Ti5Nb (Amm2)
functional: vdW-DF2
remark: doubtful: it includes the strain energy of another functional's geometry
ΔHf: 0.06 eV per atom

trigonal KNaCd2Sb2 (P-3m1)
functional: HSE06 hybrid DFT
ΔHf: -0.43 eV per atom

La2Ni3PtSi2Ge2 (I212121)
functional: DFT (PBEsol)
ΔHf: -0.86 eV per atom

SrInAlS4 (P4/nbm)
functional: r2SCAN meta-GGA
ΔHf: -1.51 eV per atom